Calculations on diffusion of the pair of substitutional Ta and a vacancy on Si sites along the (112)[1-10] symmetric tilt grain boundary in C11b MoSi2 with r²SCAN (remark: not checked against measurements) yield a defect segregation energy, E_seg, from the MoSi₂ bulk to the boundary (negative for attraction) of -2.76 eV.